Computed values

- Fr2LiSbCl6 [No. 225]: r2SCAN+rVV10 electron effective mass for density of states calculations 2.2 m_0, effective density of states at the conduction band edge at 300 K 8.3e+19 cm^-3, energy offset of the second conduction band from the first 0.43 eV, effective mass (holes) 1.5 m_0, density-of-states mass md* for holes 5.7 m_0, effective density of states at the valence band edge at 300 K 3.4e+20 cm^-3
- LaBiO2Se [No. 11]: r²SCAN electron effective mass for density of states calculations 2.6 m_0, effective density of states at the conduction band edge at 300 K 1e+20 cm^-3, energy offset of the second conduction band from the first 0.00 eV, effective mass (holes) 1.2 m_0, density-of-states mass md* for holes 3.2 m_0, effective density of states at the valence band edge at 300 K 1.4e+20 cm^-3
- RbNaMgCl4 [No. 11]: r2SCAN+rVV10 electron effective mass for density of states calculations 0.43 m_0, effective density of states at the conduction band edge at 300 K 7e+18 cm^-3, energy offset of the second conduction band from the first 1.65 eV, effective mass (holes) 2.1 m_0, density-of-states mass md* for holes 6.8 m_0, effective density of states at the valence band edge at 300 K 4.4e+20 cm^-3
- C6H7NO2 [P-1]: r2SCAN+rVV10 electron effective mass for density of states calculations 4.4 m_0, effective density of states at the conduction band edge at 300 K 2.3e+20 cm^-3, energy offset of the second conduction band from the first 0.30 eV, effective mass (holes) 3.4 m_0, density-of-states mass md* for holes 3.5 m_0, effective density of states at the valence band edge at 300 K 1.7e+20 cm^-3
- K2Cu2PaTe4 [No. 12]: r2SCAN+rVV10 electron effective mass for density of states calculations 1.3 m_0, effective density of states at the conduction band edge at 300 K 3.6e+19 cm^-3, separation between the lowest conduction band and the next one of the same spin 0.32 eV, density-of-states mass md* for holes 21 m_0, effective density of states at the valence band edge at 300 K 2.3e+21 cm^-3, separation of the two highest valence bands in the VBM spin channel 0.18 eV
- ordered FrI0.75Cl0.25 [No. 65]: r2SCAN+rVV10 electron effective mass for density of states calculations 0.33 m_0, effective density of states at the conduction band edge at 300 K 4.7e+18 cm^-3, energy offset of the second conduction band from the first 0.63 eV, effective mass (holes) 6.4 m_0, density-of-states mass md* for holes 7.4 m_0, effective density of states at the valence band edge at 300 K 5e+20 cm^-3
- LiAc3Ti2O9 [P-3m1]: r²SCAN electron effective mass for density of states calculations 2.2 m_0, effective density of states at the conduction band edge at 300 K 8.4e+19 cm^-3, energy offset of the second conduction band from the first 0.05 eV, effective mass (holes) 1.8 m_0, density-of-states mass md* for holes 3.4 m_0, effective density of states at the valence band edge at 300 K 1.6e+20 cm^-3
- KSc(SO4)2 [P-3m1]: r²SCAN electron effective mass for density of states calculations 1.9 m_0, effective density of states at the conduction band edge at 300 K 6.5e+19 cm^-3, energy offset of the second conduction band from the first 0.30 eV, effective mass (holes) 4.3 m_0, density-of-states mass md* for holes 17 m_0, effective density of states at the valence band edge at 300 K 1.7e+21 cm^-3
- Gd3NbO7 [No. 20]: r²SCAN electron effective mass for density of states calculations 1.8 m_0, effective density of states at the conduction band edge at 300 K 5.9e+19 cm^-3, separation between the lowest conduction band and the next one of the same spin 0.09 eV, effective mass (holes) 2.3 m_0, density-of-states mass md* for holes 2.5 m_0, effective density of states at the valence band edge at 300 K 9.8e+19 cm^-3
- Y2NiF8 [C2/m]: r2SCAN+U electron effective mass for density of states calculations 16 m_0, effective density of states at the conduction band edge at 300 K 1.7e+21 cm^-3, separation between the lowest conduction band and the next one of the same spin 0.23 eV, effective mass (holes) 37 m_0, density-of-states mass md* for holes 22 m_0, effective density of states at the valence band edge at 300 K 2.5e+21 cm^-3
- C6H18N8O6S2 [No. 2]: r2SCAN+rVV10 electron effective mass for density of states calculations 2.4 m_0, effective density of states at the conduction band edge at 300 K 9.4e+19 cm^-3, energy offset of the second conduction band from the first 0.46 eV, effective mass (holes) 20 m_0, density-of-states mass md* for holes 16 m_0, effective density of states at the valence band edge at 300 K 1.6e+21 cm^-3
- Ti3Ni4Bi4 [No. 121]: r²SCAN electron effective mass for density of states calculations 2.4 m_0, effective density of states at the conduction band edge at 300 K 9.5e+19 cm^-3, energy offset of the second conduction band from the first 0.00 eV, effective mass (holes) 0.94 m_0, density-of-states mass md* for holes 2.5 m_0, effective density of states at the valence band edge at 300 K 1e+20 cm^-3